According to DFT (r2SCAN), a complex of O in an interstitial position and a Si-site vacancy in beta-silicon nitride (charge -3, Cs symmetry, atom: the defect's O, with 1 N as neighbours) (remark: the defect has a further local mode, which wasn't calculated) has an on-site force constant along the stiffest axis (all other atoms fixed) of 37.5 eV/Å², an on-site force constant along the intermediate principal axis (all other atoms fixed) of 4.87 eV/Å² and an on-site force constant along the softest direction (all other atoms fixed) of 1.97 eV/Å².
At the DFT (r2SCAN) level, a native Si interstitial in α-quartz silicon dioxide (P3₂21) (charge +2, C1 symmetry, atom: the defect's Si, with 2 O as neighbours) (remark: further local modes may be missing) shows an on-site force constant along the stiffest axis (all other atoms fixed) of 33.7 eV/Å², an on-site force constant along the intermediate principal axis (all other atoms fixed) of 11.1 eV/Å² and an on-site force constant along the softest direction (all other atoms fixed) of 2.82 eV/Å².
According to DFT (r2SCAN), Si on Hf's site next to interstitial O in monoclinic HfO2 (P21/c) (charge 0, at a 4-fold site of O, C1 symmetry, atom: the defect's Si, with 5 O as neighbours) has an on-site force constant along the stiffest axis (all other atoms fixed) of 33.4 eV/Å², an on-site force constant along the intermediate principal axis (all other atoms fixed) of 28.9 eV/Å² and an on-site force constant along the softest direction (all other atoms fixed) of 23.5 eV/Å².
According to DFT (r2SCAN), a complex of a substitutional C dopant and a substitutional Au dopant in Si (silicon) (charge -1, C3v symmetry, atom: the defect's C, with 3 Si and 1 Au as neighbours) has an on-site force constant along the stiffest axis (all other atoms fixed) of 17.2 eV/Å², an on-site force constant along the intermediate principal axis (all other atoms fixed) of 17.1 eV/Å² and an on-site force constant along the softest direction (all other atoms fixed) of 9.17 eV/Å².